{"formula": "clean C54-TiSi2(001) slab", "case": "surface Ti atom (bonded to H and 8 Si, and to Si of the adsorbate; level with the adsorbate-free surface's top heavy atom) beside intact adsorbed SiH2, coverage 0.64 per nm²", "xc": "r2SCAN+rVV10", "remark": "the thin slab distorts; the surface is metastable, as it has a lower form", "bond length Ti-H [Å]": 1.93, "shortest bond length Ti-Si [Å]": 2.55, "longest bond length Ti-Si [Å]": 3.06, "bond length Ti-Si (to the adsorbate) [Å]": 2.65}